DFT results

* Zn$_{6}$S$_{5}$Se [R3m, No. 160]: r2SCAN formation energy -1.0 eV per atom
* LuSc$_{2}$InN$_{4}$ [I4/mmm, No. 139]: r2SCAN formation energy -1.6 eV per atom
* TiPt$_{2}$Ag [I4/mmm, No. 139]: r2SCAN formation energy -0.7 eV per atom
* RbScZnCl6 [P312]: HSE06 formation energy -2.0 eV per atom